{"compound": "the I2 stacking fault on (0001) in a random wurtzite Al0.833B0.167N alloy", "system": "without segregation", "method": "HSE06 on r2SCAN geometries", "remark": "the same calculation in r2SCAN missed its lab check", "γSF [mJ/m²]": 213}
{"compound": "IrAl", "space_group": "Pm-3m, No. 221", "system": "(110) antiphase boundary, 1/2[1-11] shift plus lateral slip off the ideal position, plane biaxially compressed by 2%", "method": "r2SCAN meta-GGA", "remark": "this method missed its lab check", "fault energy per unit area [mJ/m²]": 516}
{"compound": "GaP", "space_group": "F-43m, No. 216", "system": "(110) APB with an in-plane rigid-body translation, laterally displaced from the ideal structure", "method": "r2SCAN meta-GGA", "remark": "not checked against measurements", "fault energy per unit area [mJ/m²]": 820}
{"compound": "AlSb", "space_group": "F-43m", "system": "intrinsic stacking fault on (111), under 2% compressive biaxial strain in the plane", "method": "PBEsol on r2SCAN geometries", "remark": "not checked against measurements", "fault energy per unit area [mJ/m²]": 12.6}
{"compound": "Pd", "space_group": "Fm-3m, No. 225", "system": "intrinsic stacking fault (ISF) on (111), normal strain of +3% across the plane (positive = tensile), σ⊥ held at the resulting value and its work included", "method": "PBEsol on r2SCAN geometries", "remark": "not checked against measurements", "fault energy per unit area [mJ/m²]": 134}
{"compound": "InP", "space_group": "P6_3mc, No. 186", "system": "I2 stacking fault on (0001)", "method": "HSE06 on r2SCAN geometries", "fault energy per unit area [mJ/m²]": -18.7}
{"compound": "ZnS", "space_group": "P6_3mc, No. 186", "system": "I2 stacking fault on (0001)", "method": "r2SCAN meta-GGA", "fault energy per unit area [mJ/m²]": -13.3, "unrelaxed fault energy [mJ/m²]": -12.9}
{"compound": "Si", "space_group": "Fd-3m, No. 227", "system": "extrinsic stacking fault (ESF) on (111)", "method": "LDA on r2SCAN geometries", "remark": "not checked against measurements", "fault energy per unit area [mJ/m²]": 20.2}
{"compound": "SiC", "space_group": "P6_3mc, No. 186", "system": "(4,1) SF on the (0001) plane, polytype 4H (Ramsdell), Zhdanov stacking sequence running towards the Si face", "method": "PBEsol on r2SCAN geometries", "remark": "not checked against measurements", "fault energy per unit area [mJ/m²]": 23.0}
{"compound": "GaAs", "space_group": "P63mc", "system": "prismatic stacking fault on (11-20), with a shift of 1/2[1-101]", "method": "HSE06 on r2SCAN geometries", "remark": "not checked against measurements", "fault energy per unit area [mJ/m²]": 440}
{"compound": "Re", "space_group": "P6_3/mmc, No. 194", "system": "I2 stacking fault on (0001), ε∥ = −2% (biaxial, in-plane, tension positive)", "method": "PBEsol on r2SCAN geometries", "remark": "not checked against measurements", "fault energy per unit area [mJ/m²]": 226}
{"compound": "intrinsic SF on (111) in a disordered face-centred cubic Ag0.917In0.083 alloy", "system": "neglecting segregation", "method": "RPBE on r2SCAN geometries", "remark": "the same calculation in r2SCAN missed its lab check", "γSF [mJ/m²]": 3.8}
{"compound": "CdSe", "space_group": "P6_3mc, No. 186", "system": "IDB* inversion domain boundary on (10-10), laterally displaced from the ideal structure", "method": "LDA on r2SCAN geometries", "remark": "not checked against measurements", "fault energy per unit area [mJ/m²]": 110}
{"compound": "Cu", "space_group": "Fm-3m, No. 225", "system": "intrinsic stacking fault (ISF) on (111), εxx = εyy = +2%, with x and y in the plane", "method": "RPBE on r2SCAN geometries", "remark": "not checked against measurements", "fault energy per unit area [mJ/m²]": 44.1}
{"compound": "AlN", "space_group": "P63mc", "system": "I1 stacking fault on (0001), under 2% tensile biaxial strain in the plane", "method": "LDA on r2SCAN geometries", "remark": "not checked against measurements", "fault energy per unit area [mJ/m²]": 137}
{"compound": "Cd", "space_group": "P6_3/mmc, No. 194", "system": "I2 stacking fault on (0001)", "method": "LDA on r2SCAN geometries", "remark": "not checked against measurements", "fault energy per unit area [mJ/m²]": 75.7}
{"compound": "InN", "space_group": "P63mc", "system": "inversion domain boundary of the type IDB* on (10-10), with 2×10²⁰ free electrons per cm³", "method": "LDA on r2SCAN geometries", "remark": "not checked against measurements", "fault energy per unit area [mJ/m²]": 228}
{"compound": "InAs", "space_group": "P6_3mc, No. 186", "system": "IDB* inversion domain boundary on (11-20)", "method": "HSE06 on r2SCAN geometries", "remark": "not checked against measurements", "fault energy per unit area [mJ/m²]": 171}
{"compound": "BeSe", "space_group": "F-43m, No. 216", "system": "hexagonal stacking inclusion, four layers thick, on (111), both boundaries taken together", "method": "HSE06 on r2SCAN geometries", "remark": "not checked against measurements", "fault energy per unit area [mJ/m²]": 76.8}
{"compound": "GaN", "space_group": "F-43m, No. 216", "system": "(110) antiphase boundary, laterally displaced from the ideal structure", "method": "HSE06 on r2SCAN geometries", "remark": "not checked against measurements", "fault energy per unit area [mJ/m²]": 3713}
{"compound": "ZnO", "space_group": "P6_3mc, No. 186", "system": "IDB* inversion domain boundary on (10-10), normal strain of +3% across the plane (positive = tensile), σ⊥ held at the resulting value and its work included", "method": "PBEsol on r2SCAN geometries", "remark": "not checked against measurements", "fault energy per unit area [mJ/m²]": 124}
{"compound": "ZnSe", "space_group": "F-43m, No. 216", "system": "(110) antiphase boundary, translated parallel to the fault from the ideal position, 10×10²⁰ valence-band holes per cm³", "method": "HSE06 on r2SCAN geometries", "remark": "not checked against measurements; the cell has little or no gap", "fault energy per unit area [mJ/m²]": 1556}
{"compound": "(111) intrinsic stacking fault in a zinc-blende Ga0.5Al0.5As random alloy", "system": "neglecting segregation", "method": "PBEsol on r2SCAN geometries", "remark": "the same calculation in r2SCAN missed its lab check", "γSF [mJ/m²]": 30.0}
{"compound": "C", "space_group": "Fd-3m, No. 227", "system": "coherent twin boundary with (111) as the twin plane, normal strain of +3% across the plane (positive = tensile), σ⊥ held at the resulting value and its work included", "method": "HSE06 on r2SCAN geometries", "remark": "not checked against measurements", "fault energy per unit area [mJ/m²]": 47.6}
{"compound": "AlAs", "space_group": "F-43m, No. 216", "system": "(110) antiphase boundary, with lateral offset from the ideal structure, compressive in-plane strain of 2% along both axes", "method": "PBEsol on r2SCAN geometries", "remark": "not checked against measurements", "fault energy per unit area [mJ/m²]": 906}
{"compound": "Ge", "space_group": "P63/mmc", "system": "I2 stacking fault on (0001)", "method": "r2SCAN meta-GGA", "fault energy per unit area [mJ/m²]": -85.0, "unrelaxed fault energy [mJ/m²]": -81.7}
{"compound": "BN", "space_group": "P6_3mc, No. 186", "system": "(10-10) Holt-type IDB", "method": "LDA on r2SCAN geometries", "remark": "not checked against measurements", "fault energy per unit area [mJ/m²]": 5372}
{"compound": "BP", "space_group": "F-43m, No. 216", "system": "intrinsic stacking fault (ISF) on (111)", "method": "PBEsol on r2SCAN geometries", "fault energy per unit area [mJ/m²]": 41.0}
{"compound": "CdS", "space_group": "P6_3mc, No. 186", "system": "I2 stacking fault on (0001), normal strain of +3% across the plane (positive = tensile), σ⊥ held at the resulting value and its work included", "method": "LDA on r2SCAN geometries", "remark": "not checked against measurements", "fault energy per unit area [mJ/m²]": 3.6}
{"compound": "ScN", "space_group": "Fm-3m, No. 225", "system": "(111) coherent twin boundary with an anion twin plane", "method": "HSE06 on r2SCAN geometries", "remark": "not checked against measurements", "fault energy per unit area [mJ/m²]": 1334}
{"compound": "Pb", "space_group": "Fm-3m, No. 225", "system": "hexagonal stacking inclusion, four layers thick, on (111), both boundaries taken together", "method": "PBEsol on r2SCAN geometries", "remark": "not checked against measurements", "fault energy per unit area [mJ/m²]": 99.8}
{"compound": "GaSb", "space_group": "F-43m, No. 216", "system": "coherent twin boundary with (111) as the twin plane, rotation-type twin, compressed by 3% perpendicular to the fault plane, constant-stress enthalpy including the work term", "method": "LDA on r2SCAN geometries", "remark": "not checked against measurements", "fault energy per unit area [mJ/m²]": 27.7}